Computed values

compound & system & method & remark & minimum eigenvalue of the elastic dipole tensor P(q = -1), electron chemical potential at the VBM (positive for a defect that expands the host) [eV] & intermediate principal value of the force dipole tensor (elastic dipole, positive for dilation of the crystal) in the -1 charge state, EF at the valence band top [eV] & most positive principal value of the elastic dipole tensor for charge state -1, Fermi level pinned at the VBM (positive for an expansive defect) [eV] \\
\hline
4H-silicon carbide & gold replacing silicon, ground-state structure at each charge state q & DD-r²SCAN & not checked against measurements & 9.3 & 9.3 & 23.2 \\